First-principles data

WO2Cl2(ads) → WO2Cl(ads) + Cl(ads) on WSi2(112) (tetragonal, Si termination, I precoverage 5.6 nm⁻²), simulation cell of 1.24 nm² in the surface plane; rev-vdW-DF2 (remark: the saddle has no imaginary mode on a rigid slab; the surface itself rearranges; counts from the reactant's rearranged layer; the top may be too high, as its layer is in a higher form than the reactant's; may include a further rebuilding of the surface); W-Cl distance in the transition state (breaking bond) 3.14 Å; net Bader charge on the adsorbate in the transition state -2.82 e; zero-point correction to the forward barrier -0.01 eV